DFT results

Task: estimate the ωB97M-V//ωB97X-D3(BJ) result for the gas-phase dissociative ionization e⁻ + CF3CH=CHCF3 → CF3CHCH⁺ + CF3 + 2 e⁻ (parent molecule: (E)-1,1,1,4,4,4-hexafluoro-2-butene).
Answer: thermodynamic threshold energy at 0 K 13.85 eV

Task: estimate the DFT-PBEsol result for a cell of 16 MgO formula units in the NaCl structure with 1 Be substituting for Mg ((111) film at -2% biaxial strain, space group Cm, pseudocubic axes a ≤ b ≤ c) (remark: not checked against measurements; includes local shifts around the defects).
Answer: mean Mg polar displacement along the a axis 0.015 Å, mean polar displacement Δ_Mg along b 0.015 Å, site-averaged Mg polar displacement δc 0.015 Å and formal-charge ionic polarization 10.1 μC/cm2

Task: estimate the ωB97M-V//ωB97X-D3(BJ) result for the gas-phase dissociative electron attachment e⁻ + In(C5Me5)Me2 → InMe2⁻ + C5Me5 (remark: not checked against measurements).
Answer: thermodynamic threshold energy at 0 K 1.07 eV

Q: What does DFT-r2SCAN give for fluorine at the oxygen position paired with an indium monovacancy (F_{O}–V_{In}) in bixbyite indium sesquioxide (q = -2, In site (6 × O, 2.18 Å)) (remark: such values missed their lab check, which had only other elements)?
A: The In 3d binding-energy shift from the defect-free crystal in the initial-state approximation (average of 2 atoms 2.6 Å from the defect center) is -0.56 eV, the initial-state shift in In 3d core-electron binding energy (ΔCEBE) from its perfect-crystal value, for a single atom 2.9 Å from the defect center is -0.25 eV, the initial-state shift in In 3d core-electron binding energy (ΔCEBE) from its perfect-crystal value, for a single atom 3.3 Å from the defect center is -0.97 eV, the initial-state shift in In 3d core-electron binding energy (ΔCEBE) from its perfect-crystal value, for a single atom 3.7 Å from the defect center is -0.97 eV, the initial-state shift in In 3d core-electron binding energy (ΔCEBE) from its perfect-crystal value, for a single atom 4.2 Å from the defect center is -1.03 eV and the initial-state shift in In 3d core-electron binding energy (ΔCEBE) from its perfect-crystal value, for a single atom 4.3 Å from the defect center is -1.03 eV.

Q: What does DFT-r2SCAN give for cobalt in an interstitial position (Co_{i}) in wurtzite beryllium monoxide [P6_3mc, no. 186] (remark: the guest may have taken a host atom's site)?
A: The net atomic charge of Co from Bader analysis, defect charge state +2 is 1.22 e.

Q: What does r²SCAN on r²SCAN+rVV10 geometries give for a Hf atom (bonded to 4 Cl, and to 2 N of the surface) of intact adsorbed HfCl4 on a-Si3N4 with 4.3 NH2/nm² and 4.3 NH/nm² (adsorbed at an areal density of 0.86/nm²) (remark: one small patch, and a learned potential made the glass; the surface is metastable, as it has a lower form; less sure, as electrons probably drifted into a level that the hole pulls down)?
A: The Bader charge of Hf with the core hole (hole charge included) is 2.41 e and the ΔN_Bader of the adsorbate (core-hole state minus ground state, overestimates charge transfer) is 0.34.

Q: What does r²SCAN+rVV10 give for a parallel bilayer of H-MoTe2 midway between AbA BcB and AbA CaC stacking (sites labeled bottom to top, uppercase for anions, carriers induced equally by top and bottom gates, Fermi-Dirac occupations at 300 K, frozen geometry) (remark: not checked against measurements)?
A: The ΔFel relative to AbA BcB stacking (ne = 3×10¹³ cm⁻²) is 18.20 meV per unit cell.

Task: estimate the rev-vdW-DF2 result for HCN adsorbed on Ru(0001) precovered with 7.9 F per nm² (1.02 nm² cell).
Answer: shortest C-Ru distance (adsorbate C, surface Ru) 2.17 Å, shortest N-Ru distance (adsorbate N, surface Ru) 2.02 Å, adsorbate C–H bond length 1.10 Å and adsorbate C–N bond length 1.29 Å

Q: What does rev-vdW-DF2 give for the band of the As-H stretch of AsH2 bonded to Ge (2 modes per cell) at the reacting site after the step AsH3(g) → AsH2* + H* (at two bonded surface atoms (bare Ge and bare Ge)) on (110)-oriented germanium with hydrogen surface termination outside the reaction site (lateral cell size 1.4 nm²) (remark: the product may have lower forms)?
A: The intensity-weighted average harmonic wavenumber is 2107 1/cm.

Q: What does HSE06+rVV10 on r²SCAN+rVV10 geometries give for one Sc atom on free-standing monolayer 1H-WSe2 with one Se vacancy in the upper face (remark: the same calculation in r2SCAN+rVV10 missed its lab check)?
A: The E_bind at the most favourable binding site, free-atom reference, positive when bound is 4.77 eV, the ΔETS for atom permeation, referenced to the gas-phase atom is -0.51 eV, the energy at the most stable site relative to an adatom on the pristine sheet is -3.59 eV and the transition-state energy of through-layer migration, adatom on the pristine layer as reference is 0.67 eV.

Q: What does HSE06 on r²SCAN geometries give for an O atom (bonded to 2 In and 1 Ga; to 2 In and 2 Ga without the defect; 3.89 Å from the defect) at interstitial H (charge +1; as a hydroxyl; nearest metals Zn at 2.4 Å, In at 2.6 Å, In at 2.7 Å, Zn at 2.8 Å and Ga at 2.9 Å) in amorphous indium gallium zinc oxide with an atomic ratio of In:Ga:Zn = 2:2:1 (remark: such values missed their lab check; a learned potential made the glass)?
A: The ¹⁷O quadrupole coupling constant (C_Q) is 3.78 MHz.

Task: estimate the HSE06 on r²SCAN geometries result for a Zn atom (bonded to 4 O at 1.91 to 2.12 Å) in a-GaZnO (Ga:Zn = 1:2) (defect-free, melt-quenched sample 2) (remark: such values missed their lab check; a learned potential made the glass).
Answer: C_Q (e²qQ/h) of ⁶⁷Zn 30.0 MHz

Task: estimate the DFT-PBEsol result for silicon at the nitrogen position (Si_{N}) in B1 zirconium(III) nitride (remark: not checked against measurements).
Answer: ΔEf at a hydrostatic volume change ΔV/V0 = -1.5% 344 meV, ΔEf at a hydrostatic volume change ΔV/V0 = +1.5% -337 meV, strain-induced change in formation energy, (001) biaxial strain of -2% 776 meV, strain-induced change in formation energy, (001) biaxial strain of +2% -692 meV, ΔE^f (σ ∥ [100], ε = -1%) 158 meV and ΔE^f (σ ∥ [100], ε = +1%) -149 meV

Q: What does CCSD(T)//PBE0-D3(BJ) give for the gas-phase reaction Sn(iPr)(NMe2)3 → SnH(iPr)(NMe2)2 + MeN=CH2 (remark: not checked against measurements)?
A: The enthalpy of reaction at 298 K is 101.8 kJ mol⁻¹.

Q: What does DFT-HSE06 give for selenium atom replacing sulfur in a free-standing 2H-MoS2 monolayer?
A: The equilibrium charge state at midgap is 0.00 e and the sole stable charge state is 0.00 e.

Task: estimate the DFT-PBEsol result for vanadium at the silicon position in nickel monosilicide (NiSi) [Pnma, no. 62] (remark: it's magnetic in only some functionals).
Answer: on-site magnetic moment of the V point defect, component along the net moment of the supercell 1.25 Bohr magnetons

Q: What does r²SCAN+rVV10 give for the reaction Al (adatom) + Si (top layer) → Al (top layer) + Si (adatom) (incorporation of an adatom) on clean silicon (001) 2×1 surface under an equibiaxial in-plane strain of +1.5% (2.44 nm² slab cell) (remark: includes a change in the dimers' buckling and spins)?
A: The mean length of the bonds between the aluminum adatom and neighbouring substrate atoms is 2.58 Å and the average Al–substrate bond length for Al incorporated in the top layer is 2.42 Å.

Q: What does scalar-relativistic MP2 give for an isolated pair of neutral Zn and Mo atoms (lowest electronic state found, relative to the separate atoms) (remark: not checked against measurements)?
A: The interaction energy ΔE_int at 2.2 Å is 0.570 eV, the interaction energy ΔE_int at 2.4 Å is -0.067 eV and the interaction energy ΔE_int at 2.6 Å is -0.286 eV.

Q: What does PBE0-D3(BJ)//ωB97X-D3(BJ) give for the gas-phase dissociation RuBr → Ru + Br (remark: not checked against measurements; an atom's spin-orbit lowering may be too small)?
A: The bond dissociation energy at 0 K is 3.24 eV.

Q: What does transition-state theory on HSE06-D3(BJ)//r²SCAN+rVV10 give for the reaction O-[C6H15Si]* + MoCl5 → O-MoCl4* + [C6H15Si]Cl at a full inhibitor layer of butyl(dimethylamino)dimethylsilane (bound by SiMe2(nBu)(NMe2) + H* → SiC6H15* + C2H7N; 2.7 per nm²) on amorphous Al2O3 with 7.2 OH per nm² (1.11 nm² cell, gas at 10 Pa) (remark: not checked against measurements; an unconfirmed saddle; one patch of a glass that a learned potential made; the separated products may be too high; the slab has a lower form; with estimated vibrations)?
A: The log10 of net reaction events per site per second at 250 °C, disregarding competing reactions is -13.3, the log10 of net reaction events per site per second at 400 °C, disregarding competing reactions is -10.9 and the log10 of net reaction events per site per second at 550 °C, disregarding competing reactions is -9.3.

Q: What does B3LYP-D4/C-PCM with 12 explicit outer waters give for [Zn(NH2OH)(OH)(H2O)4]⁺ dissolved in water (octahedral, singlet, ligand bound by 1 amine N, protonated at O on N; ligand, in any protonation state: hydroxylamine)?
A: The mean length of the Zn–N bonds to the ligand's amine donors is 2.172 Å, the average Zn–O distance to the hydroxo ligands is 2.072 Å, the average Zn–O distance to the coordinated water molecules is 2.179 Å, the number of H-bonds donated by the solute to the outer waters is 9 and the number of hydrogen bonds accepted from outer-sphere water molecules is 5.

Q: What does scalar-relativistic r²SCAN give for a pair of neutral Ni and Cu atoms in vacuum (collision treated classically, repulsive wall only, lowest state found, as a function of relative translational energy) (remark: not checked against measurements)?
A: The momentum-transfer cross section at 100 eV is 3.35 Å², the momentum-transfer cross section at 300 eV is 2.11 Å², the momentum-transfer cross section at 1000 eV is 1.11 Å² and the momentum-transfer cross section at 3000 eV is 0.580 Å².

Task: estimate the DFT-PBEsol result for the (116)[1-10] symmetric tilt grain boundary in C11b MoSi2 (remark: not checked against measurements).
Answer: work of separation, W_sep 4.36 J m-2

Task: estimate the r²SCAN+rVV10 result for Pca2₁ HfO2 with 25% Zr on the cation sites (relaxed lattice parameters and positions (zero stress), one Hf24Zr8O64 SQS, no configurational averaging).
Answer: CN_eff(Zr) 6.8, mean bond length at Zr sites 2.145 Å, CN_eff(Hf) 6.8, mean bond length at Hf sites 2.133 Å, CN_eff(O) 3.4 and mean bond length at O sites 2.134 Å

Q: What does scalar-relativistic r²SCAN give for a pair of neutral In and W atoms in vacuum (interaction energy as a fraction of the bare internuclear repulsion, lowest state identified) (remark: not checked against measurements)?
A: The Coulomb screening function at an internuclear distance of 0.4 Å is 0.0617, the Coulomb screening function at an internuclear distance of 0.45 Å is 0.0478, the Coulomb screening function at an internuclear distance of 0.5 Å is 0.0377, the Coulomb screening function at an internuclear distance of 0.6 Å is 0.0246, the Coulomb screening function at an internuclear distance of 0.7 Å is 0.0164 and the Coulomb screening function at an internuclear distance of 0.8 Å is 0.0110.

Q: What does r²SCAN+rVV10 give for an isolated slab with 10 metal-atom layers built from bulk ferroelectric Pca21 Hf0.5Zr0.5O2 in the (101) orientation (polar axis along c, alternating Hf and Zr planes, clean surfaces) (remark: not checked against measurements)?
A: The out-of-plane distance between metal-ion layers 1 and 2, numbered from the positively poled face is 1.347 Å, the out-of-plane distance between metal-ion layers 2 and 3, numbered from the positively poled face is 2.060 Å, the out-of-plane distance between metal-ion layers 3 and 4, numbered from the positively poled face is 1.716 Å, the out-of-plane distance between metal-ion layers 4 and 5, numbered from the positively poled face is 1.852 Å, the out-of-plane distance between metal-ion layers 5 and 6, numbered from the positively poled face is 1.834 Å and the out-of-plane distance between metal-ion layers 6 and 7, numbered from the positively poled face is 1.822 Å.

Task: estimate the PBE0-D4//rev-vdW-DF2 result for solid Cu(C10H11O2)2 (C10H11O2 has SMILES CC(C)c1cccc([O-])c(=O)c1) (molecular crystal, space group P21/c, Z = 2 in the primitive cell) (remark: the same calculation in rev-vdW-DF2 missed its lab check on differences between like compounds).
Answer: sublimation energy excluding zero-point and thermal contributions 167.2 kJ mol⁻¹, ΔH_subl at 298 K (est., static energy less 2RT) 162.2 kJ mol⁻¹ and D4 dispersion correction to the static sublimation energy 180.7 kJ mol⁻¹

Task: estimate the r²SCAN+rVV10 result for a C atom (in C6H16HfN2; bonded to 3 H and C; one of 2 alike) of the adsorbed product of the step O-H* + O-Hf(NEtMe)3* → (O)2Hf(NEtMe)2* + HNEtMe (earlier: Hf(NEtMe)4 binds at O-H and loses NEtMe as HNEtMe) on (OH + H)/Si(100)-(2×1) (one pair per dimer, all OH on one side of the row) (adsorbed at an areal density of 0.85/nm²) (remark: the product may have lower forms).
Answer: C–H bond length 1.09 Å, C–C bond length 1.53 Å and perpendicular height above the outermost heavy atom of the adsorbate-free substrate 2.6 Å

Task: estimate the DFT-PBEsol result for O diffusion along the coincidence interface of Cu(111) with bcc Ta(110) (CSL-type match of 14:10 surface cells, in-plane rotation 10.2°, Ta strain 3.1% and -2.7%) (remark: the same calculation in r2SCAN missed its lab check; an idealized interface).
Answer: activation energy for diffusion along [-101] (including any defect formation energy) 1.75 eV, activation energy for diffusion along [1-21] (including any defect formation energy) 1.75 eV, minimum activation energy over directions, referenced to bulk diffusion 1.18 eV and ΔQ + E_seg for the direction of lowest activation energy, with ΔQ = Qgb − Q_bulk -3.12 eV

Task: estimate the HSE06 + Boltzmann transport with a constant relaxation time result for CaPtSb [Pnma, no. 62] (at the r2SCAN equilibrium geometry, lattice constants ordered b < a < c) (remark: the same calculation in r2SCAN missed its lab check on Hall coefficients for a constant mean free path; a component's sign depends on the scattering that is assumed; so anisotropic that a polycrystal's value can lie far from the mean).
Answer: ordinary Hall effect (OHE) coefficient in a weak a-axis magnetic field at 295 K (negative for electrons) 8.05 ×10⁻¹⁰ m³/C, ordinary Hall effect (OHE) coefficient in a weak b-axis magnetic field at 295 K (negative for electrons) 0.816 ×10⁻¹⁰ m³/C, low-field ordinary RH (295 K, H ∥ c) 3.87 ×10⁻¹⁰ m³/C and direction-averaged initial slope dρ_H/dB of the ordinary Hall resistivity at 295 K (negative if electron-like) 4.25 ×10⁻¹⁰ m³/C

Task: estimate the CCSD(T)//ωB97X-D3(BJ) result for gaseous SbMe2 (name: dimethylantimony) (remark: not checked against measurements).
Answer: first vertical ionization energy 7.52 eV, AIE 7.49 eV, EA_v 0.79 eV, adiabatic electron affinity EA_ad 0.90 eV and vertical detachment energy (VDE) of the anion 0.88 eV

Task: estimate the transition-state theory on rev-vdW-DF2//r²SCAN+rVV10 result for the reaction SiH(NMe2)3 → Si(NMe2)3* + H* (SiH(NMe2)3 = tris(dimethylamino)silane) at a full inhibitor layer of aniline (bound by aniline → C6H6N* + ½ H2; 2.0 per nm²) on pristine W(110) (lateral cell area 1.48 nm², under 10 Pa of gas) (remark: not checked against measurements; its electronic state is in doubt; with estimated vibrations).
Answer: activation energy for reaction out of the adsorbed state from the Arrhenius equation at 250 °C 0.60 eV and base-10 logarithm of the unimolecular rate constant from the adsorbed state in s⁻¹ at 250 °C 4.6